GGA-PBEsol predicts that Ta incorporated on the Sc sublattice in Y2ScAg in P4/mmm (site fraction 1/8) has a density of states within about 0.4 eV of the Fermi energy of 1.281 states/eV per atom.
DFT-LDA predicts that Ni incorporated on the Rh sublattice (4-fold site) in Mg2Rh5AlB2 in P4/mbm (10% Ni doping) has a density of states within about 0.4 eV of the Fermi energy of 0.291 states/eV per atom.
r2SCAN+rVV10 predicts that Ta6Mo5Co in Immm has a density of states within about 0.4 eV of the Fermi energy of 0.573 states/eV per atom.
GGA-PBEsol predicts that FeCo3Ni3 in P63/m has a density of states within about 0.4 eV of the Fermi energy of 0.796 states/eV per atom, a spin polarisation of the electronic states near the Fermi level of -46.80 % and a largest atomic spin magnetic moment of 2.641 Bohr magnetons.
TASK predicts that a neutral Ga vacancy (10-fold site) in LaFe2Ga9 in P6/mmm (24-atom cell) has a density of states within about 0.4 eV of the Fermi energy of 0.474 states/eV per atom.
HSE gives vanadium incorporated on the Mo sublattice (next to 2 Mo and 6 Ta) in Ta3Mo5 in P4/mmm (site fraction 1/20) a density of states within about 0.4 eV of the Fermi energy of 0.512 states/eV per atom.
TM predicts that Sr2TiMnSe6 in P-3m1 has a density of states within about 0.4 eV of the Fermi energy of 0.366 states/eV per atom, a spin polarisation of the electronic states near the Fermi level of 0.32 % and a largest atomic spin magnetic moment of 2.715 Bohr magnetons.
MS1 predicts that Zr6ON3 in R3 has a density of states within about 0.4 eV of the Fermi energy of 0.404 states/eV per atom.